{"compound": "the gas-phase reaction ZrEt4 → ZrHEt3 + C2H4", "method": "r2SCAN-D4//PBE0-D3(BJ)", "remark": "not checked against measurements", "reaction enthalpy at 298 K [kJ/mol]": 122.5}
{"compound": "gas-phase reaction AuMe3(PMe3) + H2O → AuMe2(OH)(PMe3) + CH4", "method": "ωB97M-V//PBE0-D3(BJ)", "remark": "not checked against measurements", "reaction enthalpy at 298 K [kJ/mol]": -29.9, "Gibbs energy of reaction at 298 K and 1 bar [kJ/mol]": -27, "Gibbs energy of reaction at 500 K and 1 bar [kJ/mol]": -25, "Gibbs energy of reaction at 700 K and 1 bar [kJ/mol]": -23}